Simulation summary

DFT (PBEsol) predicts that AlB3N4 (P-43m) (-1.5% uniaxial strain along [111]) has an energy difference ΔE with respect to the unstrained lattice of 3.465 meV per atom and an applied uniaxial stress (σ > 0 for tension) of -10.41 GPa.
DFT (r2SCAN) predicts that Pb3O4 (Pbam) (+4.5% uniaxial strain along [010]) has an energy difference ΔE with respect to the unstrained lattice of 8.594 meV per atom and an applied uniaxial stress (σ > 0 for tension) of 3.398 GPa.
PET-OMat-S (machine-learned potential) predicts that PbSn (R-3m) (-3% uniaxial strain along [1-100], other dimensions held) has an energy difference ΔE with respect to the unstrained lattice of 5.738 meV per atom and an applied uniaxial stress (σ > 0 for tension) of -1.555 GPa.
MACE-MPA-0+D3(BJ) (machine-learned potential) gives CsTiO$_{6}$I (P312) (-2% biaxial strain in the (0001) plane) an energy difference ΔE with respect to the unstrained lattice of 8.319 meV per atom and an average in-plane stress (tensile positive) of -3.865 GPa.
PET-OMAD-S+D3(BJ) (machine-learned potential) predicts that orthorhombic CsPbBr$_{3}$ (+2.4% uniaxial strain along [100], other dimensions held) has an energy difference ΔE with respect to the unstrained lattice of 1.551 meV per atom and an applied uniaxial stress (σ > 0 for tension) of 0.576 GPa.
DFT (r2SCAN) gives CuInSiS4 (I-4) (-1% biaxial strain in the (001) plane) an energy difference ΔE with respect to the unstrained lattice of 0.605 meV per atom and an average in-plane stress (tensile positive) of -0.461 GPa.
PET-OMat-S (machine-learned potential) predicts that MnAl$_{5}$ (P-62m) (+1.5% biaxial strain in the (0001) plane, other dimensions held) has an energy difference ΔE with respect to the unstrained lattice of 4.526 meV per atom and an average in-plane stress (tensile positive) of 3.501 GPa.
DFT (PBEsol) predicts that Na$_{2}$Pd$_{3}$O$_{4}$ (Immm) (-2% uniaxial strain along [001]) has an energy difference ΔE with respect to the unstrained lattice of 1.713 meV per atom and an applied uniaxial stress (σ > 0 for tension) of -2.305 GPa.